Calculated properties

With PET-OMat-S (machine-learned potential), we obtain for La3Zn intermetallic [P4/mmm] a formation energy of -0.2 eV/atom.

With DFT (LDA), we obtain for the calcium cobalt silicide CaCo2Si2 [I4/mmm] a volume of 14 A^3/atom.

Calculations on MnPd2Pb [Fm-3m] (+2.4% biaxial strain in the (001) plane) with DFT-PBEsol yield a volume of 17 A^3/atom.

Calculations on Pd3Al intermetallic [I4/mmm] with DFT (LDA) yield a formation energy of -0.6 eV/atom.

Calculations on Cs2SN2 [R-3m] with DFT-PBEsol yield an effective mass of electrons of 0.97 m_e.

With mTASK, we obtain for Zn3TeS2 [I2_12_12_1] (ε_biax = +1% in the (001) plane) a calculated band gap Eg of 2.3 eV.

With HSE06+D3(BJ), we obtain for ScAlSb2S6 [R3m] a calculated minimum direct energy gap of 1.371 eV and a mh* (harmonic average over directions) of 0.669 m_e.

With revPBE0, we obtain for BaLaS2F [P4/nmm] (ε_biax = -1% in the (100) plane) a volume of 26 A^3/atom.

Calculations on CaFe2Al3 intermetallic [P4/mmm] (+2.25% shear deformation between [110] and [001]) with DFT (r2SCAN) yield a min. optical phonon freq. at Γ (imag. as negative) of 115.4 cm^-1.

With BEEF-vdW, we obtain for the lithium zinc tin telluride Li2ZnSnTe4 [I-42m] a volume of 32 A^3/atom.

Calculations on ZnCu4S4Te [I-4] with DFT-PBEsol yield a calculated band gap Eg of 0.0 eV.

Calculations on RhAsSe [P2_13] (pressure: 5 GPa) with DFT-PBEsol yield a min. optical phonon freq. at Γ (imag. as negative) of 125.5 cm^-1, an average high-frequency dielectric constant of 20.38, a directionally averaged long-wavelength refractive index of 4.515 and an extraordinary minus ordinary refractive index of 0.000.

With GLLB-SC, we obtain for BeCd2S2Se [Imm2] a calculated minimum direct energy gap of 2.425 eV.

Calculations on the platinum telluride Pt7Te [Fm-3m] with vdW-DF3-opt1 yield an electronic density of states near the Fermi level (within about 0.2 eV) of 1.403 states/eV per atom, a Voigt–Reuss–Hill shear modulus of 28.43 GPa, an E_Hill of 81.98 GPa, an elastic modulus C11 of 262.1 GPa, an elastic modulus C12 of 221.8 GPa and an elastic modulus C44 of 35.76 GPa.

With MACE-MPA-0 (machine-learned potential), we obtain for moganite (SiO2) [C2/c] (+1.5% biaxial strain in the (010) plane, other dimensions held) a strain energy per atom of 2.366 meV atom⁻¹ and a ⟨σ∥⟩ (tension positive) of 2.097 GPa.

Calculations on the magnesium silver iodide MgAgI3 [R-3] with PET-MAD-S 1.6 (machine-learned potential) yield a min. optical phonon freq. at Γ (imag. as negative) of 25.05 cm^-1.

Calculations on NdOs2Al2B [P4/mmm] with DFT (LDA) yield an electronic density of states near the Fermi level (within about 0.2 eV) of 2.431 states/eV per atom, a near-EF spin polarization of 85.76 % and a largest single-site spin moment (m_max) of 3.196 Bohr magnetons.

Calculations on ordered Ga0.75Al0.25N [Cm] with MACE-MPA-0 (machine-learned potential) (remark: without LO-TO splitting) yield a highest Γ-point phonon frequency of 486 cm^-1.

With DFT-PBEsol, we obtain for Ti2Ir3Ga intermetallic [P4/mmm] an electronic density of states near the Fermi level (within about 0.2 eV) of 1.040 states/eV per atom.

With rVV10, we obtain for CdHgSb4S8 [C2/m] a formation energy of -0.4 eV/atom.

Calculations on ZrSi2Ge3 [P3m1] with DFT-PBEsol yield a volume of 23 A^3/atom.

Calculations on SrAg5 intermetallic [F-43m] (pressure: 2 GPa) with HISS yield a min. optical phonon freq. at Γ (imag. as negative) of 55.50 cm^-1.

Calculations on RaSrSeTe [R3m] with SCAN yield an effective mass of electrons of 0.40 m_e.

With SCAN+rVV10, we obtain for the cesium potassium cadmium phosphide Cs2K2CdP2 [R-3m] a formation energy of -0.4 eV/atom.